crystal  symmetry  system  functional  remark  result
hP12-WB2  -  C_B (site 3 of 3), on 1 of 32 sublattice sites  r²SCAN  -  average DOS within approximately ±0.4 eV of the Fermi level 0.269 states/eV per atom
SnPtSSe3  No. 156  Br_S, on 1 of 4 sublattice sites  r2SCAN+D3(BJ)  -  average DOS within approximately ±0.4 eV of the Fermi level 0.154 states/eV per atom
ScTiCo4  No. 216  -  GGA-PBE  doubtful  average DOS within approximately ±0.4 eV of the Fermi level 1.298 states/eV per atom; spin polarization P close to the Fermi level -37.70 %; maximum spin magnetic moment on a single atom 0.986 μB
LiMg3Ag4  Im-3m  -  GGA-PBE  -  average DOS within approximately ±0.4 eV of the Fermi level 0.325 states/eV per atom; highest Γ-point phonon frequency of the simulation cell 290.2 cm⁻¹
Li4Ga4Al2SnGe  No. 8  -  r2SCAN+rVV10  -  average DOS within approximately ±0.4 eV of the Fermi level 0.258 states/eV per atom
filled skutterudite LaOs4P12  Im-3  Te substituting for P, 1 in 24  GGA-PBEsol  doubtful  average DOS within approximately ±0.4 eV of the Fermi level 0.129 states/eV per atom
BeTiNi2  P4/mmm  W substituting for Ti, 12.5% W  GGA-PBEsol  -  average DOS within approximately ±0.4 eV of the Fermi level 0.635 states/eV per atom
ordered Sn0.2Ge0.8  No. 8  -  r²SCAN  -  average DOS within approximately ±0.4 eV of the Fermi level 0.040 states/eV per atom
bct Sn  I4/mmm  (100) surface, 9.9 Å film  GGA-PBE  -  average DOS within approximately ±0.4 eV of the Fermi level 0.562 states/eV per atom
cubic K2CrF6  -  -  GGA-PBE  doubtful  average DOS within approximately ±0.4 eV of the Fermi level 0.423 states/eV per atom; spin polarization P close to the Fermi level 100 %
TaWSe4  No. 187  P_Se (next to 3 Ta), on 1 of 16 sublattice sites  LDA  -  average DOS within approximately ±0.4 eV of the Fermi level 0.372 states/eV per atom
rhodplumsite (Rh3Pb2S2)  -  -  GGA-PBEsol  -  average DOS within approximately ±0.4 eV of the Fermi level 0.500 states/eV per atom
Sr2Pd2In  No. 2  -  GGA-PBEsol  -  average DOS within approximately ±0.4 eV of the Fermi level 0.468 states/eV per atom
AlInSb2  P4/mmm  -  RPBE  doubtful  average DOS within approximately ±0.4 eV of the Fermi level 0.526 states/eV per atom
Ta3Mo  No. 123  -  r2SCAN+rVV10  -  average DOS within approximately ±0.4 eV of the Fermi level 0.984 states/eV per atom
Ta12SnGeSi2  Fm-3  -  LDA  -  average DOS within approximately ±0.4 eV of the Fermi level 0.963 states/eV per atom
Ge5C  No. 189  -  r²SCAN  -  average DOS within approximately ±0.4 eV of the Fermi level 0.044 states/eV per atom
Sn2CGe  No. 115  Sb_Sn, on 1 of 16 sublattice sites  r²SCAN  -  average DOS within approximately ±0.4 eV of the Fermi level 0.147 states/eV per atom
HfTi2C3  P-3m1  neutral O interstitial, 24-atom cell  r²SCAN  -  average DOS within approximately ±0.4 eV of the Fermi level 0.148 states/eV per atom
Hf4CN3  No. 221  N_C^{×}, 32-site supercell  r²SCAN  -  average DOS within approximately ±0.4 eV of the Fermi level 0.276 states/eV per atom
RuCo3Si8  No. 65  -  LAK  -  average DOS within approximately ±0.4 eV of the Fermi level 0.367 states/eV per atom
Ti4CN3  No. 65  V_Ti^{×} (next to 1 C and 5 N), 32-site supercell  GGA-PBEsol  -  average DOS within approximately ±0.4 eV of the Fermi level 0.306 states/eV per atom
hollandite KIr4O8  No. 87  F_O (site 2 of 2), 12.5% F substitution  SCAN  -  average DOS within approximately ±0.4 eV of the Fermi level 0.418 states/eV per atom
Ta3Nb3HgSn  No. 146  -  LAK  -  average DOS within approximately ±0.4 eV of the Fermi level 1.066 states/eV per atom